DFT results

* gas-phase electron-impact dissociative ionization BHFCl + e⁻ → F⁺ + BHCl + 2e⁻: ωB97M-V//ωB97X-D3(BJ) (remark: not checked against measurements) thermochemical threshold energy at 0 K 24.70 eV
* gas-phase ion-pair formation e⁻ + RhCp(py) → Rh(py)⁺ (rearranged) + Cp⁻ + e⁻, py: pyridine: PBE0-D3(BJ)//ωB97X-D3(BJ) (remark: not checked against measurements) thermochemical threshold energy at 0 K 8.08 eV
* gas-phase ion-pair formation e⁻ + Et2O → CH3CHOCH2CH3⁺ + H⁻ + e⁻, parent molecule: diethyl ether: r²SCAN-D4//ωB97X-D3(BJ) (remark: not checked against measurements) thermochemical threshold energy at 0 K 9.32 eV
* electron-induced heterolytic cleavage CHBr2 → CBr2⁺ + H⁻ in the gas phase: B2GP-PLYP-D3(BJ)//ωB97X-D3(BJ) (remark: not checked against measurements) thermochemical threshold energy at 0 K 11.88 eV